W2MoReS8 [Pmm2] | DFT-LDA (remark: doubtful: it includes the strain energy of another functional's geometry) | E_f: -0.9 eV/atom
h-BN, ε_[11-20] = +2.4%, uniaxial | rev-vdW-DF2 | average lateral strain: -0.174 %
Ta4NiS8 [P-3m1] | MACE-MPA-0 (machine-learned potential) (remark: doubtful: it includes the strain energy of another functional's geometry) | E_f: -0.9 eV/atom
Hf2N2O [Cc] | HSE06 hybrid DFT | calculated minimum direct energy gap: 3.556 eV